DFT results

At the HSE06 on r2SCAN geometries level, an In atom (bonded to 5 O; 3.42 Å from the defect) at an O vacancy holding one H (charge -1; as H on metal; the missing O was bonded to 1 In, 1 Ga and 1 Zn; nearest metals In at 1.9 Å, Ga at 2.1 Å, Zn at 2.1 Å, Ga at 2.8 Å and Ga at 3.2 Å) in amorphous-phase InGaZnO4 (remark: such values missed their lab check, which had only other elements; a learned potential made the glass; it may ionize in a larger cell; metals trap two of the electrons, and in HSE06 such forms are almost never as stable as charge +1; the sign means little, as η is near 1) shows a quadrupole coupling C_Q of ¹¹⁵In of 120 MHz.